Calculated properties

Within r2SCAN, a Cu(Ta) center in cubic Laves phase TaCr2 (1 in 8) is found to have a lattice parameter along the a axis of 6.856 angstrom, an average distance from the impurity site to the 16 nearest atoms of 2.841 angstrom and a ΔV/V (per-atom volumes) of -1.613 %. An Au(Ge) center in Cu2Sb-type MnAlGe (1 in 8) was studied in PBEsol, where its lattice parameter along the a axis equals 3.829 angstrom, its unit cell dimension c equals 5.937 angstrom, its average distance from the impurity site to the 9 nearest atoms equals 2.610 angstrom and its ΔV/V (per-atom volumes) equals 0.935 %. Within r2SCAN, a Mo(V) center in L21 VNi2Ga (1 in 8) is found to have a lattice parameter along the a axis of 5.756 angstrom, an average distance from the impurity site to the 8 nearest atoms of 2.545 angstrom and a ΔV/V (per-atom volumes) of 0.787 %. Rh3Ni (Pm-3m) was studied in r2SCAN, where its lattice parameter along the a axis equals 3.744 angstrom. Mo3Ru (Pm-3n) was studied in r2SCAN, where its lattice parameter along the a axis equals 4.957 angstrom. TiW7 (P4/mmm) was studied in r2SCAN, where its lattice parameter along the a axis equals 4.474 angstrom and its unit cell dimension c equals 6.327 angstrom. Within HSE06+D3, HfTeHBr (R3m) is found to have a lattice parameter along the a axis of 3.625 angstrom, a unit cell dimension c of 21.86 angstrom, a ρ of 7.753 g/cm^3, a nearest-neighbor distance averaged over all atoms of 2.454 angstrom and an average distance between Te and its 6 nearest neighbours of 2.855 angstrom. Within PBEsol, In substituting for Ir (site 3 of 3) in WIr2Co (Amm2) (1 in 16) is found to have a lattice parameter along the a axis of 4.292 angstrom, a lattice parameter b of 5.423 angstrom, a unit cell dimension c of 9.345 angstrom, an average distance from the impurity site to the 12 nearest atoms of 2.730 angstrom and a ΔV/V (per-atom volumes) of 1.295 %. Within r2SCAN, CaYRhGa (Amm2) is found to have a lattice parameter along the a axis of 4.041 angstrom, a lattice parameter b of 4.099 angstrom and a unit cell dimension c of 11.23 angstrom. GaAlBAs3 (Imm2) was studied in HSE06, where its lattice parameter along the a axis equals 5.325 angstrom, its lattice parameter b equals 16.55 angstrom, its unit cell dimension c equals 3.758 angstrom, its ρ equals 4.704 g/cm^3, its nearest-neighbor distance averaged over all atoms equals 2.298 angstrom and its average distance between As and its 4 nearest neighbours equals 2.338 angstrom. A Hf(Ti) center in TiNb5 (C2/m) (1 in 4) was studied in r2SCAN, where its lattice parameter along the a axis equals 4.673 angstrom, its lattice parameter b equals 13.98 angstrom, its unit cell dimension c equals 3.317 angstrom, its average distance from the impurity site to the 8 nearest atoms equals 2.935 angstrom and its ΔV/V (per-atom volumes) equals 1.158 %. A Pt(Ni) center in TaNbNi (Fmmm) (1 in 12) was studied in r2SCAN, where its lattice parameter along the a axis equals 4.875 angstrom, its lattice parameter b equals 8.709 angstrom, its unit cell dimension c equals 8.876 angstrom, its average distance from the impurity site to the 10 nearest atoms equals 2.661 angstrom and its ΔV/V (per-atom volumes) equals 1.169 %. Within r2SCAN, BaCu2In (P63/mmc) is found to have a lattice parameter along the a axis of 4.522 angstrom, a unit cell dimension c of 11.38 angstrom, a ρ of 6.247 g/cm^3, a nearest-neighbor distance averaged over all atoms of 2.768 angstrom and a shortest interatomic distance of 2.632 angstrom. Within r2SCAN, a Hf(Ta) center (next to 7 Mo, 4 Ta and 3 W) in Ta4W2Mo3 (P-3m1) (6.25% Hf) is found to have a lattice parameter along the a axis of 4.547 angstrom, a unit cell dimension c of 8.374 angstrom, an average distance from the impurity site to the 14 nearest atoms of 2.987 angstrom and a ΔV/V (per-atom volumes) of 0.423 %. N substituting for O (next to 1 Mo and 2 Ni) in wolframite-type NiMoO4 (P2/c) (1 in 16) was studied in r2SCAN (remark: not the ground state), where its lattice parameter along the a axis equals 4.544 angstrom, its lattice parameter b equals 5.639 angstrom, its unit cell dimension c equals 4.882 angstrom, its average distance from the impurity site to the 3 nearest atoms equals 1.890 angstrom and its ΔV/V (per-atom volumes) equals -0.666 %. Within r2SCAN, a Si(Be) center in B3 BeS (1 in 27) is found to have a lattice parameter along the a axis of 4.913 angstrom, an average distance from the impurity site to the 4 nearest atoms of 2.421 angstrom and a ΔV/V (per-atom volumes) of 2.500 %.